{"compound": "wurtzite GaN containing 33.3 at.% gadolinium relative to total cations", "system": "(0001)-oriented film at +3% biaxial strain, single Ga32Gd16N48 special quasirandom structure", "method": "DFT (LDA)", "remark": "the same calculation in r2SCAN+rVV10 missed its lab check", "optical permittivity perpendicular to c": 6.91, "optical permittivity along c": 6.88}
{"compound": "wurtzite GaN with Ca on 8.33% of the cation sites and Ta on 4.17% of the cation sites", "system": "stress-free, one quasi-random Ga42Ca4Ta2N48 cell", "method": "DFT (LDA)", "remark": "the same calculation in r2SCAN+rVV10 missed its lab check", "optical permittivity perpendicular to c": 5.93, "optical permittivity along c": 6.11}
{"compound": "wurtzite AlN with Mg on 8.33% of the cation sites and Si on 8.33% of the cation sites", "system": "(0001) film at +3% biaxial strain, one quasi-random Al40Mg4Si4N48 cell", "method": "r2SCAN+rVV10", "remark": "this method missed its lab check", "optical permittivity perpendicular to c": 4.31, "optical permittivity along c": 4.46}
{"compound": "wurtzite GaN containing 50 at.% scandium relative to total cations", "system": "(0001)-oriented film at 0% biaxial strain, single Ga24Sc24N48 special quasirandom structure", "method": "r2SCAN+rVV10", "remark": "this method missed its lab check", "optical permittivity perpendicular to c": 5.89, "optical permittivity along c": 6.13}
{"compound": "Be-doped wurtzite Al0.75Sc0.25N with 18.8% cation substitution and compensating N vacancies on 6.25% of N sites", "system": "σ = 0, single SQS configuration, Al27Sc12Be9N45", "method": "DFT (LDA)", "remark": "the same calculation in r2SCAN+rVV10 missed its lab check", "optical permittivity perpendicular to c": 5.18, "optical permittivity along c": 5.50}
{"compound": "wurtzite Al0.67Sc0.33N containing 16.7 at.% gallium relative to total cations", "system": "(0001)-oriented film at +3% biaxial strain, single Al24Sc16Ga8N48 special quasirandom structure", "method": "DFT-PBEsol", "remark": "the same calculation in r2SCAN+rVV10 missed its lab check", "optical permittivity perpendicular to c": 5.72, "optical permittivity along c": 6.11}
{"compound": "Mg/W co-substituted wurtzite GaN with cation-site fractions of 25% Mg and 8.33% W", "system": "σ = 0, single SQS configuration, Ga32Mg12W4N48", "method": "r2SCAN+rVV10", "remark": "this method missed its lab check", "optical permittivity perpendicular to c": 5.76, "optical permittivity along c": 5.95}
{"compound": "cation-deficient wurtzite Al0.75Sc0.25N with 2.08% of cation sites vacant to compensate O on 6.25% of anion sites", "system": "(0001)-oriented film at -1% biaxial strain, single Al35Sc12N45O3 special quasirandom structure", "method": "r2SCAN+rVV10", "remark": "this method missed its lab check", "optical permittivity perpendicular to c": 4.65, "optical permittivity along c": 4.81}
{"compound": "Zn/Zr co-substituted wurtzite AlN with cation-site fractions of 12.5% Zn and 12.5% Zr", "system": "σ = 0, single SQS configuration, Al36Zn6Zr6N48", "method": "DFT-PBEsol", "remark": "the same calculation in r2SCAN+rVV10 missed its lab check", "optical permittivity perpendicular to c": 5.43, "optical permittivity along c": 5.74}
{"compound": "Mg/W co-substituted wurtzite AlN with cation-site fractions of 12.5% Mg and 4.17% W", "system": "σ = 0, single SQS configuration, Al40Mg6W2N48", "method": "DFT (LDA)", "remark": "the same calculation in r2SCAN+rVV10 missed its lab check", "optical permittivity perpendicular to c": 4.86, "optical permittivity along c": 5.32}
{"compound": "wurtzite AlN with Ga on 8.33% of the cation sites and Lu on 8.33% of the cation sites", "system": "stress-free, one quasi-random Al40Ga4Lu4N48 cell", "method": "r2SCAN+rVV10", "remark": "this method missed its lab check", "optical permittivity perpendicular to c": 4.53, "optical permittivity along c": 4.69}
{"compound": "Si-doped wurtzite Al0.67Sc0.33N with Si on 6.25% of cation sites and charge-compensating vacancies on 2.08% of cation sites", "system": "σ = 0, single SQS configuration, Al28Sc16Si3N48", "method": "DFT-r2SCAN", "remark": "the same calculation in r2SCAN+rVV10 missed its lab check", "optical permittivity perpendicular to c": 4.97, "optical permittivity along c": 5.19}